SOGGA run on ZnPt4Ca2Si3 (#115) finished: DOS within ~0.4 eV of EF = 0.518 states/eV per atom
SCAN run on GaIrBa2N (#123), O replacing N (ON), O doping level: 25% (remark: doubtful: the cells may differ in a second way, such as a distortion that only some of them made, so their differences needn't come from the stated change) finished: DOS within ~0.4 eV of EF = 0.550 states/eV per atom
DFT-r2SCAN run on elpasolite TiNaRb2F6, Cl replacing F (ClF), 1 out of 24 (remark: doubtful: the cells may differ in a second way, such as a distortion that only some of them made, so their differences needn't come from the stated change) finished: DOS within ~0.4 eV of EF = 0.186 states/eV per atom
HSEsol run on Ta5CdSe12 (P31m), far pair finished: DOS within ~0.4 eV of EF = 0.397 states/eV per atom
DFT-PBEsol run on FeNi2O4 (Fd-3m), Mg substituting for Ni, 25% Mg (remark: doubtful: two programs disagree under PBEsol) finished: DOS within ~0.4 eV of EF = 0.483 states/eV per atom, net spin magnetisation per cell = 5.999 Bohr magnetons, maximum spin magnetic moment on a single atom = 3.494 Bohr magnetons
DFT-PBEsol run on Zr2Hf4C3N3 (#25) finished: DOS within ~0.4 eV of EF = 0.245 states/eV per atom
DFT (LDA) run on Sn2PtIrMg4 (#187) finished: DOS within ~0.4 eV of EF = 0.219 states/eV per atom
HSEsol run on ordered Ba0.5Sr0.5Ge (#26), K replacing Ba (KBa), 1 out of 8 finished: DOS within ~0.4 eV of EF = 0.249 states/eV per atom
r2SCAN+SOC run on Ti2WSi2C5 (#160), N replacing C (NC) (site 3 of 5), 1 out of 20 finished: DOS within ~0.4 eV of EF = 0.279 states/eV per atom
r2SCAN+rVV10 run on Cr5S8 (#12), O replacing S (OS) (site 2 of 3), 1 out of 16 (remark: not the ground state) finished: DOS within ~0.4 eV of EF = 0.335 states/eV per atom, spin polarization near the Fermi level = 95.03 %, net spin magnetisation per cell = 28 Bohr magnetons, maximum spin magnetic moment on a single atom = 2.946 Bohr magnetons
r2SCAN+SOC run on In3Au2PtSc3 (#157) finished: DOS within ~0.4 eV of EF = 0.404 states/eV per atom
DFT-HSE06 run on Rh3TiZr2 (#71), neutral Rh antisite on the Zr site (RhZr), simulation box of 36 atoms finished: DOS within ~0.4 eV of EF = 0.415 states/eV per atom
DFT-r2SCAN run on Y2AgGe2 (P4/mbm), Si substituting for Ge, 1 in 12 finished: DOS within ~0.4 eV of EF = 0.404 states/eV per atom
r2SCAN+rVV10 run on NbRh3Co3Al (Amm2) finished: DOS within ~0.4 eV of EF = 0.964 states/eV per atom
DFT-HSE06 run on CuIr4Y2P3 (#115) finished: DOS within ~0.4 eV of EF = 0.221 states/eV per atom
MS-B86bl run on Ta2Sr3O7 (#139) finished: DOS within ~0.4 eV of EF = 0.214 states/eV per atom
r2SCAN+SOC run on Ge3C2 (#119) finished: DOS within ~0.4 eV of EF = 0.066 states/eV per atom
rMS-RPBEl run on Mo7TiN8 (#187) finished: DOS within ~0.4 eV of EF = 0.396 states/eV per atom
DFT (LDA) run on Al4CuTi (#139), Zr replacing Ti (ZrTi), 1 out of 4 finished: DOS within ~0.4 eV of EF = 0.821 states/eV per atom
r2SCAN+D3(BJ) run on ZrTiSeO5 (#6) finished: DOS within ~0.4 eV of EF = 0.236 states/eV per atom, spin polarization near the Fermi level = 29.93 %, maximum spin magnetic moment on a single atom = 0.074 Bohr magnetons
DFT-r2SCAN run on A15 SnTa3 finished: DOS within ~0.4 eV of EF = 0.932 states/eV per atom
DFT-HSE06 run on Bi3Hf2Cu (#115), neutral interstitial Hf (Hf_{i}), simulation box of 24 atoms finished: DOS within ~0.4 eV of EF = 0.434 states/eV per atom
DFT-r2SCAN run on Al2Ni2PtRu (#99), neutral Pt antisite on the Al site (PtAl) (8-fold site), simulation box of 24 atoms finished: DOS within ~0.4 eV of EF = 0.837 states/eV per atom
DFT-PBEsol run on Pt5MgAs (#123) finished: DOS within ~0.4 eV of EF = 0.437 states/eV per atom